Calculated properties

Compound	Symmetry	Case	Functional	Result	lab value
Ge5Si	P-3m1	-	r²SCAN	elastic constant C33 171.5 GPa; elastic constant C44 52.88 GPa; Poisson's ratio (Hill average) 0.194; Vickers hardness (empirical estimate) 8.847 GPa; longitudinal speed of sound in a polycrystal 5.636 km/s; transverse speed of sound in a polycrystal 3.473 km/s	-
ilmenite-type magnesium metagermanate	R-3	in the MgCoO3 lattice	GGA-PBE	elastic constant C33 318.8 GPa; elastic constant C44 93.22 GPa; Poisson's ratio (Hill average) 0.278; longitudinal speed of sound in a polycrystal 8.258 km/s; transverse speed of sound in a polycrystal 4.577 km/s; elastic Debye temperature 713.5 K	unstrained MgGeO3 (ilmenite structure, R-3): longitudinal speed of sound = 7.97 km/s (polycrystal), transverse speed of sound = 4.21 km/s (polycrystal)
ScInN2	P4/mmm	-	GGA-PBE	elastic constant C33 274.6 GPa; elastic constant C44 125.5 GPa	-
NaLaTi2O6	P4/mmm	at 12 GPa	revPBE+U	elastic constant C33 376.5 GPa; elastic constant C44 85.99 GPa	-
Al2NP	P-4m2	-	PBE+D3(BJ)	elastic constant C33 162.0 GPa; elastic constant C44 90.63 GPa; Poisson's ratio (Hill average) 0.277; Vickers hardness (empirical estimate) 9.692 GPa; longitudinal speed of sound in a polycrystal 8.621 km/s; transverse speed of sound in a polycrystal 4.790 km/s	-
CuYS2	I-42d	-	GGA-PBE	elastic constant C33 82.83 GPa; elastic constant C44 11.70 GPa; Poisson's ratio (Hill average) 0.432; longitudinal speed of sound in a polycrystal 4.317 km/s; transverse speed of sound in a polycrystal 1.498 km/s; elastic Debye temperature 177.0 K	-
Mg2AsBr	R3m	-	PBE+D3(BJ)	elastic constant C33 32.56 GPa; elastic constant C44 8.49 GPa; Poisson's ratio (Hill average) 0.343; longitudinal speed of sound in a polycrystal 3.791 km/s; transverse speed of sound in a polycrystal 1.853 km/s; elastic Debye temperature 204.3 K	-
Sr2NbSnO6	P4/mmm	-	PW91	elastic constant C33 240.5 GPa; elastic constant C44 56.51 GPa; Poisson's ratio (Hill average) 0.234; longitudinal speed of sound in a polycrystal 6.110 km/s; transverse speed of sound in a polycrystal 3.601 km/s; elastic Debye temperature 491.1 K	-
wurtzite beryllium sulphide	P63mc	-	r²SCAN	elastic constant C33 224.7 GPa; elastic constant C44 57.30 GPa	-
cinnabar (HgS)	P3221	-	r²SCAN	elastic constant C33 42.09 GPa; elastic constant C44 15.08 GPa; Poisson's ratio (Hill average) 0.237; longitudinal speed of sound in a polycrystal 2.071 km/s; transverse speed of sound in a polycrystal 1.216 km/s; elastic Debye temperature 136.4 K	C33 = 50.92 GPa (cinnabar, single crystal), C44 = 21.4 GPa (cinnabar, single crystal), longitudinal speed of sound = 2.4 km/s (cinnabar), transverse speed of sound = 1.27 km/s (cinnabar); HgS (phase not stated): Debye temperature = 152 K (calorimetric, extrapolated to 0 K)
Ga2TeSe	R3m	-	PBE+D3(BJ)	elastic constant C33 34.57 GPa; elastic constant C44 12.03 GPa	-
wurtzite MgTe	P63mc	-	revPBE	elastic constant C33 53.54 GPa; elastic constant C44 10.87 GPa; Poisson's ratio (Hill average) 0.330; longitudinal speed of sound in a polycrystal 3.686 km/s; transverse speed of sound in a polycrystal 1.855 km/s; elastic Debye temperature 188.8 K	-